Calculated properties

zinc-blende indium monophosphide (F-43m), (110) surface plane, terminated by InP over InP, from the bulk band edges; HSE06; EA 4.2 eV; vs experimental value: electron affinity = 4.38 eV (single crystal, (110) face, photoelectric threshold minus gap)
β-tungsten silicide, (10-10) surface plane, terminated by half a layer of Si over W, from the bulk band edges; r²SCAN; EA 4.1 eV
Na2CrO4·4H2O (P2_1/c), (010) surface plane, terminated by OH over H, from the bulk band edges; r²SCAN; EA 3.8 eV
CaMg2N2 (P-3m1), (10-11) surface, ending in Mg over N, from the bulk band edges; HSE06; EA 0.2 eV
In2Sn3S7 (P21/m), (102) surface, ending in S over S and InSnS2, from the bulk band edges; HSE06; EA 4.5 eV
LaCu2O4 (C2/c), (111) surface plane, terminated by Cu over O, from the bulk band edges; r²SCAN; EA 4.6 eV
ditin trioxide (C2/m), (10-1) surface plane, terminated by O over SnO, from the bulk band edges; r²SCAN+rVV10; EA 3.9 eV
GaIrS (Pmn2_1), (110) surface plane, terminated by GaS over Ir, from the bulk band edges; r²SCAN; EA 4.4 eV